Simulation summary

Compound	Space group	System	Functional	Result
magnesium zinc oxide (MgZn2O3)	P-3m1	neutral zinc vacancy, 24-atom supercell	MS2	M_tot per cell 2 μB; maximum site-projected spin moment 0.293 μB
strontium lanthanum palladium arsenide (SrLaPd2As2)	P-3m1	(11-20) slab, 8.6 Å slab	PBEsol	vacuum work function 3.98 eV
NiAs-type aluminum phosphide	-	ruthenium substitutional on aluminum, 1/18 substitution	PBEsol	energy of substitution 0.14 eV
(10-10) iridium trifluoride surface	R-3c	5.7 Å slab	HSEsol	EA 5.57 eV